Computed values

- Ba2AgPuS5 (Cmc21): r2SCAN+rVV10 magnetisation 0.18 T, spin polarisation at Fermi level 49 %